DFT results

Crystal, Symmetry, Method, Calculated band gap Eg [eV]
BaMgO2, P3121, DD-RSH-CAM with spin-orbit coupling, 6.34
tetragonal BCu2InSe4, I-42m, r2SCANh, 0.76